DFT results

Within PBEsol, GeSi3O8 (P2/m) (+2% uniaxial strain along [100]) is found to have a lattice constant a of 4.332 Å, a lattice constant b of 2.725 Å, a lattice constant c of 8.449 Å, a density of 4.743 g/cm³, a mean distance to the nearest neighbour of 1.793 Å and a shortest distance from Si to its first shell of neighbours of 1.772 Å.

ordered PbZr$_{0.5}$Ti$_{0.5}$O$_3$ (Pmm2, orthorhombic) (uniaxially strained by -1.5% along [010]) was studied in PBEsol, where its volume equals 14 Å³/atom.

In$_2$PCl (P$\bar{6}$m2, hexagonal) was studied in r²SCAN (remark: doubtful: it includes the strain energy of another functional's geometry), where its formation energy equals -0.3 eV/atom.

Within PBEsol, RhCuAl$_2$ (P4/mmm, tetragonal) (biaxial ε$_∥$ = -1%, (001) plane) is found to have a strain normal to the (001) plane of 1.381 %.

Sr$_2$PtSO$_6$ (I4/m, tetragonal) was studied in PBE, where its mean electron effective mass equals 1.29 m_e.

AuCuHg$_2$Si$_2$ (F222, orthorhombic) (external pressure of 5 GPa) was studied in PBEsol, where its longest distance from Au to its first shell of neighbours equals 2.787 Å and its change in volume equals -4.193 %.

Within LDA, AuAg (P$\bar{6}$m2, hexagonal) is found to have a mean Fermi velocity of 12.90 10⁵ m/s, a shear modulus (Hill average) of 36.11 GPa, a Young's modulus (Hill average) of 100.7 GPa, a Poisson's ratio (Hill average) of 0.394, a longitudinal speed of sound in a polycrystal of 3.666 km/s and a transverse speed of sound in a polycrystal of 1.531 km/s.

Within PBE, a 2D form of SnSe (same cell size and shape as GeSe) is found to have an ionization energy of 4.0 eV.